Simulation summary

Q: What does PET-OMAD-S (machine-learned potential) give for KNaSr2Cl6 [R3]?
A: The bulk modulus is 21 GPa.

Q: What does SevenNet-0 (machine-learned potential) give for YNiSb [F-43m, No. 216]?
A: The bulk modulus is 92 GPa.

Q: What does MACE-MPA-0 (machine-learned potential) give for Pb₂Cd₂SnSe₅ [P-1, No. 2] (ordered P-1 structure with 60% unlike-atom pairs)?
A: The bulk modulus is 43 GPa.

Q: What does r2SCAN+rVV10 give for PtSe₂ (platinum(IV) selenide) [P2₁/c, No. 14]?
A: The bulk modulus is 44 GPa.

Task: estimate the MACE-MPA-0 (machine-learned potential) result for Ag₂InGaO₄ [P-31m, No. 162].
Answer: bulk modulus 113 GPa

Q: What does GGA-PBEsol give for Ti₃PbO [Pm-3m, No. 221]?
A: The bulk modulus is 146 GPa.

Task: estimate the SevenNet-0 (machine-learned potential) result for Co₃AuIn₅Sn₃ [Cm, No. 8].
Answer: bulk modulus 85 GPa

Q: What does GGA-PBEsol give for Ti₃Co₄Pt [R-3m, No. 166]?
A: The bulk modulus is 219 GPa.

Q: What does r2SCAN meta-GGA give for Ga₃N₂As [I-4m2, No. 119]?
A: The bulk modulus is 133 GPa.

Task: estimate the MACE-MPA-0 (machine-learned potential) result for Fe₅Sn₇ [I4mm, No. 107].
Answer: bulk modulus 81 GPa

Q: What does r2SCAN meta-GGA give for Zn₂SnTe₃ [P-3m1, No. 164]?
A: The bulk modulus is 55 GPa.

Q: What does MACE-MPA-0 (machine-learned potential) give for FeNiZn₄Cd₂ [P4/mmm, No. 123]?
A: The bulk modulus is 97 GPa.

Q: What does SOGGA give for IrRh₃ [Pm-3m, No. 221]?
A: The bulk modulus is 333 GPa.

Q: What does PET-OMat-S (machine-learned potential) give for ScVMo₄ [C2/m, No. 12]?
A: The bulk modulus is 176 GPa.

Task: estimate the PET-OMat-S (machine-learned potential) result for CoNi [Pmma, No. 51] (at 20 gigapascals).
Answer: bulk modulus 301 GPa

Task: estimate the MACE-MPA-0 (machine-learned potential) result for Hf₆SiAs₂ [P3, No. 143].
Answer: bulk modulus 154 GPa

Task: estimate the MACE-MPA-0 (machine-learned potential) result for MgCd3S3Se [Fmmm].
Answer: bulk modulus 67 GPa

Q: What does r2SCAN meta-GGA give for NaZnP [P-6m2]?
A: The bulk modulus is 46 GPa.

Task: estimate the PET-OMat-S (machine-learned potential) result for La₂Ru₂SnSi [P4mm, No. 99].
Answer: bulk modulus 62 GPa

Task: estimate the PET-OMat-S (machine-learned potential) result for LuScS₂ [P-3m1, No. 164].
Answer: bulk modulus 100 GPa

Task: estimate the SevenNet-0 (machine-learned potential) result for ZrTiVN3 [P-3m1] (P-3m1 order with 33% unlike pairs).
Answer: bulk modulus 238 GPa

Q: What does SevenNet-0 (machine-learned potential) give for UCo2Ni2In [Pm]?
A: The bulk modulus is 155 GPa.

Task: estimate the PET-OMat-S (machine-learned potential) result for YCuZnAl₂ [I4mm, No. 107].
Answer: bulk modulus 83 GPa

Task: estimate the EAM (force field) result for TiTaFeCo [F-43m].
Answer: bulk modulus 162 GPa